Calculated properties

| compound | system | method | result |
|---|---|---|---|
| subsurface interstitial O under the Al-terminated θ-CuAl2(001) surface | the most weakly bound atom of an adsorbed layer of 5.5 O atoms/nm² (4 per cell), with the others left on the surface, most stable site 2.15 to 4.3 Å deep | rev-vdW-DF2 | Δz of O from the topmost clean-surface atoms (positive outward) -3.66 Å; nearest O–Al separation 1.87 Å; distance d_O–O to the nearest neighbouring O of the overlayer 5.86 Å; O Bader charge -1.83 e |
| gaseous VCl | - | ωB97M-V//PBE0-D3(BJ) | energy of the broken-symmetry triplet relative to the quintet 51.6 kJ/mol |